Calculations on a (1 0 0)-oriented ordered Hf0.5Ti0.5O2 surface in P-421m (9.3 Å thick) with LDA yield an ionization energy of 7.88 eV.
With GLLB-SC, we obtain for ordered Ge0.5Si0.5O2 in P21 a theoretical smallest direct gap of 7.342 eV.
Calculations on a (1 0 0)-oriented Ni2YB2C surface in I4/mmm (7.0 Å thick) with PBEsol yield a work function of 4.18 eV.
With rev-vdW-DF2, we obtain for a sheet of WMoO6 in Pmc21 (1 layer) a mean distance to the nearest neighbour of 1.787 Å, a height between the outermost atoms of 6.371 Å, a lattice constant a of 3.724 Å and a lattice constant b of 3.824 Å.